Calculated properties

Formula & Space group & Case & Functional & Remark & Highest Γ-point phonon frequency [1/cm] \\
\hline
MoWSi4 & Cmmm, orthorhombic & +3% (100) biaxial strain & DFT (LDA) & without LO-TO splitting & 401 \\